DFT results

| Formula | Space group | System | Functional | Remark | Result |
|---|---|---|---|---|---|
| orthorhombic barium orthosilicate | - | temperature: 300 | Boltzmann equation in PET-MAD, on a structure that the potential relaxed and DFT didn't | - | Tr(κL)/3 at 300 K (BTE, ML interatomic potential) 0.95 W/m-K; κph at 300 K along the most thermally conductive direction, from the BTE using a machine learning potential (MLP) 1.11 W/m-K; lattice thermal conductivity along the least conductive direction at 300 K (BTE, machine-learned potential) 0.72 W/m-K; ratio of largest to smallest principal lattice thermal conductivity at 300 K from the phonon Boltzmann equation with a machine-learnt potential 1.54; mean lattice contribution to the thermal conductivity at 300 K with all elements monoisotopic (Boltzmann equation, machine-learnt potential) 0.95 W/m-K; phonon ⟨Γ/ω⟩ at 300 K (MLIP, BTE) 6.08 % |
| zinc germanium nitride (ZnGeN2) | I-42d | temperature: 300 | Boltzmann equation in PET-MAD, on a structure that the potential relaxed and DFT didn't | - | Tr(κL)/3 at 300 K (BTE, ML interatomic potential) 64.50 W/m-K; κph at 300 K along the most thermally conductive direction, from the BTE using a machine learning potential (MLP) 67.79 W/m-K; lattice thermal conductivity along the least conductive direction at 300 K (BTE, machine-learned potential) 62.86 W/m-K; ratio of largest to smallest principal lattice thermal conductivity at 300 K from the phonon Boltzmann equation with a machine-learnt potential 1.08; mean lattice contribution to the thermal conductivity at 300 K with all elements monoisotopic (Boltzmann equation, machine-learnt potential) 71.14 W/m-K; phonon ⟨Γ/ω⟩ at 300 K (MLIP, BTE) 0.60 % |
| PbBa2Si3O9 | P-1 | temperature: 300 | Boltzmann equation in PET-MAD, on a structure that the potential relaxed and DFT didn't | - | Tr(κL)/3 at 300 K (BTE, ML interatomic potential) 1.18 W/m-K; κph at 300 K along the most thermally conductive direction, from the BTE using a machine learning potential (MLP) 1.71 W/m-K; lattice thermal conductivity along the least conductive direction at 300 K (BTE, machine-learned potential) 0.83 W/m-K; ratio of largest to smallest principal lattice thermal conductivity at 300 K from the phonon Boltzmann equation with a machine-learnt potential 2.05; mean lattice contribution to the thermal conductivity at 300 K with all elements monoisotopic (Boltzmann equation, machine-learnt potential) 1.19 W/m-K; phonon ⟨Γ/ω⟩ at 300 K (MLIP, BTE) 2.79 % |
| PtSrO3 | Cmcm | temperature: 300 | Boltzmann equation in PET-MAD, on a structure that the potential relaxed and DFT didn't | - | Tr(κL)/3 at 300 K (BTE, ML interatomic potential) 28.82 W/m-K; κph at 300 K along the most thermally conductive direction, from the BTE using a machine learning potential (MLP) 47.43 W/m-K; lattice thermal conductivity along the least conductive direction at 300 K (BTE, machine-learned potential) 14.10 W/m-K; ratio of largest to smallest principal lattice thermal conductivity at 300 K from the phonon Boltzmann equation with a machine-learnt potential 3.36; mean lattice contribution to the thermal conductivity at 300 K with all elements monoisotopic (Boltzmann equation, machine-learnt potential) 29.22 W/m-K; phonon ⟨Γ/ω⟩ at 300 K (MLIP, BTE) 0.83 % |
| Ga4BaTe7 | Pmn2_1 | temperature: 300 | Boltzmann equation in PET-MAD, on a structure that the potential relaxed and DFT didn't | - | Tr(κL)/3 at 300 K (BTE, ML interatomic potential) 0.52 W/m-K; κph at 300 K along the most thermally conductive direction, from the BTE using a machine learning potential (MLP) 0.63 W/m-K; lattice thermal conductivity along the least conductive direction at 300 K (BTE, machine-learned potential) 0.36 W/m-K; ratio of largest to smallest principal lattice thermal conductivity at 300 K from the phonon Boltzmann equation with a machine-learnt potential 1.77; mean lattice contribution to the thermal conductivity at 300 K with all elements monoisotopic (Boltzmann equation, machine-learnt potential) 0.53 W/m-K; phonon ⟨Γ/ω⟩ at 300 K (MLIP, BTE) 2.45 % |
| vanadyl phosphate (VPO5) | P4/n | temperature: 300 | Boltzmann equation in PET-MAD, on a structure that the potential relaxed and DFT didn't | - | Tr(κL)/3 at 300 K (BTE, ML interatomic potential) 8.13 W/m-K; κph at 300 K along the most thermally conductive direction, from the BTE using a machine learning potential (MLP) 10.92 W/m-K; lattice thermal conductivity along the least conductive direction at 300 K (BTE, machine-learned potential) 2.55 W/m-K; ratio of largest to smallest principal lattice thermal conductivity at 300 K from the phonon Boltzmann equation with a machine-learnt potential 4.28; mean lattice contribution to the thermal conductivity at 300 K with all elements monoisotopic (Boltzmann equation, machine-learnt potential) 8.14 W/m-K; phonon ⟨Γ/ω⟩ at 300 K (MLIP, BTE) 1.86 % |
| magnesium antimonate (MgSb2O6) | P4_2/mnm | temperature: 300 | Boltzmann equation in PET-MAD, on a structure that the potential relaxed and DFT didn't | - | Tr(κL)/3 at 300 K (BTE, ML interatomic potential) 27.31 W/m-K; κph at 300 K along the most thermally conductive direction, from the BTE using a machine learning potential (MLP) 29.80 W/m-K; lattice thermal conductivity along the least conductive direction at 300 K (BTE, machine-learned potential) 26.07 W/m-K; ratio of largest to smallest principal lattice thermal conductivity at 300 K from the phonon Boltzmann equation with a machine-learnt potential 1.14; mean lattice contribution to the thermal conductivity at 300 K with all elements monoisotopic (Boltzmann equation, machine-learnt potential) 27.72 W/m-K; phonon ⟨Γ/ω⟩ at 300 K (MLIP, BTE) 0.75 % |
| Nb3Bi2Te5 | I-43m | temperature: 300 | Boltzmann equation in PET-MAD, on a structure that the potential relaxed and DFT didn't | - | Tr(κL)/3 at 300 K (BTE, ML interatomic potential) 5.76 W/m-K; κph at 300 K along the most thermally conductive direction, from the BTE using a machine learning potential (MLP) 5.76 W/m-K; lattice thermal conductivity along the least conductive direction at 300 K (BTE, machine-learned potential) 5.76 W/m-K; ratio of largest to smallest principal lattice thermal conductivity at 300 K from the phonon Boltzmann equation with a machine-learnt potential 1.00; mean lattice contribution to the thermal conductivity at 300 K with all elements monoisotopic (Boltzmann equation, machine-learnt potential) 5.86 W/m-K; phonon ⟨Γ/ω⟩ at 300 K (MLIP, BTE) 0.66 % |
| Rh7CuBi6Se10 | R-3 | temperature: 300 | Boltzmann equation in PET-MAD, on a structure that the potential relaxed and DFT didn't | - | Tr(κL)/3 at 300 K (BTE, ML interatomic potential) 1.15 W/m-K; κph at 300 K along the most thermally conductive direction, from the BTE using a machine learning potential (MLP) 1.19 W/m-K; lattice thermal conductivity along the least conductive direction at 300 K (BTE, machine-learned potential) 1.09 W/m-K; ratio of largest to smallest principal lattice thermal conductivity at 300 K from the phonon Boltzmann equation with a machine-learnt potential 1.09; mean lattice contribution to the thermal conductivity at 300 K with all elements monoisotopic (Boltzmann equation, machine-learnt potential) 1.16 W/m-K; phonon ⟨Γ/ω⟩ at 300 K (MLIP, BTE) 4.89 % |
| V6HgMg8O24 | I-4 | temperature: 300 | Boltzmann equation in PET-MAD, on a structure that the potential relaxed and DFT didn't | - | Tr(κL)/3 at 300 K (BTE, ML interatomic potential) 3.10 W/m-K; κph at 300 K along the most thermally conductive direction, from the BTE using a machine learning potential (MLP) 3.46 W/m-K; lattice thermal conductivity along the least conductive direction at 300 K (BTE, machine-learned potential) 2.37 W/m-K; ratio of largest to smallest principal lattice thermal conductivity at 300 K from the phonon Boltzmann equation with a machine-learnt potential 1.46; mean lattice contribution to the thermal conductivity at 300 K with all elements monoisotopic (Boltzmann equation, machine-learnt potential) 3.11 W/m-K; phonon ⟨Γ/ω⟩ at 300 K (MLIP, BTE) 2.09 % |
| CuBSe2 | I-42d | temperature: 300 | Boltzmann equation in PET-MAD, on a structure that the potential relaxed and DFT didn't | - | Tr(κL)/3 at 300 K (BTE, ML interatomic potential) 6.48 W/m-K; κph at 300 K along the most thermally conductive direction, from the BTE using a machine learning potential (MLP) 6.93 W/m-K; lattice thermal conductivity along the least conductive direction at 300 K (BTE, machine-learned potential) 6.25 W/m-K; ratio of largest to smallest principal lattice thermal conductivity at 300 K from the phonon Boltzmann equation with a machine-learnt potential 1.11; mean lattice contribution to the thermal conductivity at 300 K with all elements monoisotopic (Boltzmann equation, machine-learnt potential) 6.68 W/m-K; phonon ⟨Γ/ω⟩ at 300 K (MLIP, BTE) 1.44 % |
| CoNaGe2O6 | Cm | temperature: 300 | Boltzmann equation in PET-MAD, on a structure that the potential relaxed and DFT didn't | - | Tr(κL)/3 at 300 K (BTE, ML interatomic potential) 14.45 W/m-K; κph at 300 K along the most thermally conductive direction, from the BTE using a machine learning potential (MLP) 20.62 W/m-K; lattice thermal conductivity along the least conductive direction at 300 K (BTE, machine-learned potential) 2.20 W/m-K; ratio of largest to smallest principal lattice thermal conductivity at 300 K from the phonon Boltzmann equation with a machine-learnt potential 9.36; mean lattice contribution to the thermal conductivity at 300 K with all elements monoisotopic (Boltzmann equation, machine-learnt potential) 14.74 W/m-K; phonon ⟨Γ/ω⟩ at 300 K (MLIP, BTE) 1.33 % |
| Cu6BaO4 | Pban | temperature: 300 | Boltzmann equation in PET-MAD, on a structure that the potential relaxed and DFT didn't | - | Tr(κL)/3 at 300 K (BTE, ML interatomic potential) 1.12 W/m-K; κph at 300 K along the most thermally conductive direction, from the BTE using a machine learning potential (MLP) 1.44 W/m-K; lattice thermal conductivity along the least conductive direction at 300 K (BTE, machine-learned potential) 0.69 W/m-K; ratio of largest to smallest principal lattice thermal conductivity at 300 K from the phonon Boltzmann equation with a machine-learnt potential 2.08; mean lattice contribution to the thermal conductivity at 300 K with all elements monoisotopic (Boltzmann equation, machine-learnt potential) 1.12 W/m-K; phonon ⟨Γ/ω⟩ at 300 K (MLIP, BTE) 3.83 % |
| Au2ZnGeS4 | P-4 | temperature: 300 | Boltzmann equation in PET-MAD, on a structure that the potential relaxed and DFT didn't | - | Tr(κL)/3 at 300 K (BTE, ML interatomic potential) 2.50 W/m-K; κph at 300 K along the most thermally conductive direction, from the BTE using a machine learning potential (MLP) 4.05 W/m-K; lattice thermal conductivity along the least conductive direction at 300 K (BTE, machine-learned potential) 1.72 W/m-K; ratio of largest to smallest principal lattice thermal conductivity at 300 K from the phonon Boltzmann equation with a machine-learnt potential 2.36; mean lattice contribution to the thermal conductivity at 300 K with all elements monoisotopic (Boltzmann equation, machine-learnt potential) 2.55 W/m-K; phonon ⟨Γ/ω⟩ at 300 K (MLIP, BTE) 1.99 % |
| BiNiY | P6_3mc | temperature: 300 | Boltzmann equation in PET-MAD, on a structure that the potential relaxed and DFT didn't | without scattering by electrons | Tr(κL)/3 at 300 K (BTE, ML interatomic potential) 3.10 W/m-K; κph at 300 K along the most thermally conductive direction, from the BTE using a machine learning potential (MLP) 3.18 W/m-K; lattice thermal conductivity along the least conductive direction at 300 K (BTE, machine-learned potential) 2.92 W/m-K; ratio of largest to smallest principal lattice thermal conductivity at 300 K from the phonon Boltzmann equation with a machine-learnt potential 1.09; mean lattice contribution to the thermal conductivity at 300 K with all elements monoisotopic (Boltzmann equation, machine-learnt potential) 3.11 W/m-K; κL along a at 300 K (MLIP, BTE) 3.18 W/m-K |
| SrGe8 | P-3m1 | temperature: 300 | Boltzmann equation in PET-MAD, on a structure that the potential relaxed and DFT didn't | without scattering by electrons; metallic, and in good metals electrons carry most of the heat; the lattice part leaves out scattering by electrons, so may be too high | Tr(κL)/3 at 300 K (BTE, ML interatomic potential) 10.63 W/m-K; κph at 300 K along the most thermally conductive direction, from the BTE using a machine learning potential (MLP) 12.25 W/m-K; lattice thermal conductivity along the least conductive direction at 300 K (BTE, machine-learned potential) 7.38 W/m-K; ratio of largest to smallest principal lattice thermal conductivity at 300 K from the phonon Boltzmann equation with a machine-learnt potential 1.66; mean lattice contribution to the thermal conductivity at 300 K with all elements monoisotopic (Boltzmann equation, machine-learnt potential) 11.19 W/m-K; κL along a at 300 K (MLIP, BTE) 12.25 W/m-K |
| Ge3As2 | C2/m | temperature: 300 | Boltzmann equation in PET-MAD, on a structure that the potential relaxed and DFT didn't | - | Tr(κL)/3 at 300 K (BTE, ML interatomic potential) 15.23 W/m-K; κph at 300 K along the most thermally conductive direction, from the BTE using a machine learning potential (MLP) 25.53 W/m-K; lattice thermal conductivity along the least conductive direction at 300 K (BTE, machine-learned potential) 7.98 W/m-K; ratio of largest to smallest principal lattice thermal conductivity at 300 K from the phonon Boltzmann equation with a machine-learnt potential 3.20; mean lattice contribution to the thermal conductivity at 300 K with all elements monoisotopic (Boltzmann equation, machine-learnt potential) 16.08 W/m-K; phonon ⟨Γ/ω⟩ at 300 K (MLIP, BTE) 0.56 % |
| Be3SeS2 | I-4m2 | temperature: 300 | Boltzmann equation in PET-MAD, on a structure that the potential relaxed and DFT didn't | - | Tr(κL)/3 at 300 K (BTE, ML interatomic potential) 78.96 W/m-K; κph at 300 K along the most thermally conductive direction, from the BTE using a machine learning potential (MLP) 90.83 W/m-K; lattice thermal conductivity along the least conductive direction at 300 K (BTE, machine-learned potential) 55.21 W/m-K; ratio of largest to smallest principal lattice thermal conductivity at 300 K from the phonon Boltzmann equation with a machine-learnt potential 1.65; mean lattice contribution to the thermal conductivity at 300 K with all elements monoisotopic (Boltzmann equation, machine-learnt potential) 100.46 W/m-K; phonon ⟨Γ/ω⟩ at 300 K (MLIP, BTE) 0.26 % |
| B2Te2O9 | P2/c | temperature: 300 | Boltzmann equation in PET-MAD, on a structure that the potential relaxed and DFT didn't | - | Tr(κL)/3 at 300 K (BTE, ML interatomic potential) 2.15 W/m-K; κph at 300 K along the most thermally conductive direction, from the BTE using a machine learning potential (MLP) 2.83 W/m-K; lattice thermal conductivity along the least conductive direction at 300 K (BTE, machine-learned potential) 1.53 W/m-K; ratio of largest to smallest principal lattice thermal conductivity at 300 K from the phonon Boltzmann equation with a machine-learnt potential 1.85; mean lattice contribution to the thermal conductivity at 300 K with all elements monoisotopic (Boltzmann equation, machine-learnt potential) 2.17 W/m-K; phonon ⟨Γ/ω⟩ at 300 K (MLIP, BTE) 5.93 % |
| Tl2TeO6 | P321 | temperature: 300, grain: 50 | Boltzmann equation in PET-MAD, on a structure that the potential relaxed and DFT didn't | - | Tr(κL)/3 at 300 K (BTE, ML interatomic potential) 2.60 W/m-K; κph at 300 K along the most thermally conductive direction, from the BTE using a machine learning potential (MLP) 2.87 W/m-K; lattice thermal conductivity along the least conductive direction at 300 K (BTE, machine-learned potential) 2.46 W/m-K; ratio of largest to smallest principal lattice thermal conductivity at 300 K from the phonon Boltzmann equation with a machine-learnt potential 1.17; mean lattice contribution to the thermal conductivity at 300 K with all elements monoisotopic (Boltzmann equation, machine-learnt potential) 2.62 W/m-K; phonon ⟨Γ/ω⟩ at 300 K (MLIP, BTE) 2.30 % |
| SnMgAg2Se4 | I-4 | temperature: 300 | Boltzmann equation in PET-MAD, on a structure that the potential relaxed and DFT didn't | - | Tr(κL)/3 at 300 K (BTE, ML interatomic potential) 0.56 W/m-K; κph at 300 K along the most thermally conductive direction, from the BTE using a machine learning potential (MLP) 0.60 W/m-K; lattice thermal conductivity along the least conductive direction at 300 K (BTE, machine-learned potential) 0.49 W/m-K; ratio of largest to smallest principal lattice thermal conductivity at 300 K from the phonon Boltzmann equation with a machine-learnt potential 1.23; mean lattice contribution to the thermal conductivity at 300 K with all elements monoisotopic (Boltzmann equation, machine-learnt potential) 0.57 W/m-K; phonon ⟨Γ/ω⟩ at 300 K (MLIP, BTE) 7.18 % |
| strontium tellurite (SrTeO3) | C2/m | temperature: 300 | Boltzmann equation in PET-MAD, on a structure that the potential relaxed and DFT didn't | - | Tr(κL)/3 at 300 K (BTE, ML interatomic potential) 0.93 W/m-K; κph at 300 K along the most thermally conductive direction, from the BTE using a machine learning potential (MLP) 1.16 W/m-K; lattice thermal conductivity along the least conductive direction at 300 K (BTE, machine-learned potential) 0.77 W/m-K; ratio of largest to smallest principal lattice thermal conductivity at 300 K from the phonon Boltzmann equation with a machine-learnt potential 1.52; mean lattice contribution to the thermal conductivity at 300 K with all elements monoisotopic (Boltzmann equation, machine-learnt potential) 0.94 W/m-K; phonon ⟨Γ/ω⟩ at 300 K (MLIP, BTE) 4.02 % |
| MnAgGe2O6 | C2/c | temperature: 300 | Boltzmann equation in PET-OMat, on a structure that the potential relaxed and DFT didn't | - | Tr(κL)/3 at 300 K (BTE, ML interatomic potential) 2.04 W/m-K; κph at 300 K along the most thermally conductive direction, from the BTE using a machine learning potential (MLP) 2.37 W/m-K; lattice thermal conductivity along the least conductive direction at 300 K (BTE, machine-learned potential) 1.76 W/m-K; ratio of largest to smallest principal lattice thermal conductivity at 300 K from the phonon Boltzmann equation with a machine-learnt potential 1.35; mean lattice contribution to the thermal conductivity at 300 K with all elements monoisotopic (Boltzmann equation, machine-learnt potential) 2.05 W/m-K; phonon ⟨Γ/ω⟩ at 300 K (MLIP, BTE) 3.86 % |
| zinc tellurite (ZnTeO3) | Pbca | temperature: 300 | Boltzmann equation in PET-OMAD, on a structure that the potential relaxed and DFT didn't | - | Tr(κL)/3 at 300 K (BTE, ML interatomic potential) 1.44 W/m-K; κph at 300 K along the most thermally conductive direction, from the BTE using a machine learning potential (MLP) 1.92 W/m-K; lattice thermal conductivity along the least conductive direction at 300 K (BTE, machine-learned potential) 0.99 W/m-K; ratio of largest to smallest principal lattice thermal conductivity at 300 K from the phonon Boltzmann equation with a machine-learnt potential 1.95; mean lattice contribution to the thermal conductivity at 300 K with all elements monoisotopic (Boltzmann equation, machine-learnt potential) 1.44 W/m-K; phonon ⟨Γ/ω⟩ at 300 K (MLIP, BTE) 4.66 % |